{"formula": "CaY2AlO", "sg": "P4/mmm", "case": "neutral Ca vacancy, 30-atom cell", "xc": "optPBE-vdW", "electronic density of states near the Fermi level (within about 0.4 eV) [states/eV per atom]": 0.402}
{"formula": "Mg4La2IrRh", "sg": "Amm2", "case": "(010) surface, 8.3 Å film", "xc": "optB88-vdW", "electronic density of states near the Fermi level (within about 0.2 eV) [states/eV per atom]": 0.710}
{"formula": "Ba3La2Y2O9", "sg": "R3", "xc": "DFT (r2SCAN)", "average volume per atom [Å³/atom]": 18.4}
{"formula": "Na2KCsTe2", "sg": "P4mm, no. 99", "case": "neutral Ne at an interstitial site, cell size N_atoms = 24", "xc": "DFT (r2SCAN)", "maximum displacement of a host atom from its unrelaxed position [Å]": 0.087}
{"formula": "CrAs2", "sg": "C2/m", "xc": "DFT-LDA", "electronic density of states near the Fermi level (within about 0.2 eV) [states/eV per atom]": 0.506}
{"formula": "tetragonal HfSrO3", "sg": "I4/mcm, no. 140", "case": "Br replacing O (6-fold site), substitution level 1/18", "xc": "DFT (r2SCAN)", "length of lattice vector a [Å]": 5.752, "lattice parameter c [Å]": 8.666, "avg. dopant–NN distance (2 neighbors) [Å]": 2.559, "relative change in mean atomic volume [%]": 4.820}
{"formula": "V2Nb4TaN7", "sg": "P-6m2, no. 187", "case": "C replacing N (site 2 of 4), 3.57% C doping", "xc": "DFT (r2SCAN)", "length of lattice vector a [Å]": 2.903, "lattice parameter c [Å]": 19.65, "avg. dopant–NN distance (6 neighbors) [Å]": 2.211, "relative change in mean atomic volume [%]": 0.175}
{"formula": "NiSr2F6", "sg": "P-3m1, no. 164", "xc": "LDA+U", "magnetization M [μB/atom]": 0.22}
{"formula": "(010) RbBr2Cl surface", "sg": "Cm, no. 8", "case": "12.8 Å slab", "xc": "DFT (PBEsol)", "remark": "doubtful", "z_max − z_min of the slab's atomic positions [Å]": 13.06}
{"formula": "Ba2Pd4SbS7", "sg": "Cm", "case": "close pair", "xc": "DFT (PBEsol)", "remark": "doubtful: the reference from which the result counts may be unsound", "E_int of the pair (< 0 for attraction) [eV]": -0.998}
{"formula": "RuCo5TiTa", "sg": "Pmm2, no. 25", "xc": "DFT (r2SCAN)", "average distance d_avg from Ru to the 12 nearest atoms [Å]": 2.589}
{"formula": "ScHfRhZn", "sg": "P4mm", "case": "(110) surface, 4.6 Å film", "xc": "r2SCAN+SOC", "electronic density of states near the Fermi level (within about 0.2 eV) [states/eV per atom]": 0.937}